Computed values

## α-cristobalite SiO2(101) with 4.9 single silanols per nm², loss peak (mostly the antisymmetric Si-O stretch of O bonded to two Si) in the infrared difference spectrum (after less before, reacting groups only, field normal to the surface, 20 cm-1 line width) of the step Si-O-H* + HfCl4 → Si-O-HfCl3* + HCl (earlier: SiCl4 binds at O-H and loses Cl as HCl, then H2O replaces the grafted group's Cl with OH, releasing HCl (three times)), 1.6 nm² cell
r2SCAN+rVV10 results
remark: not checked against measurements; the product may have lower forms
infrared intensity lost (per cell, as that of one line of the same height): 53 km/mol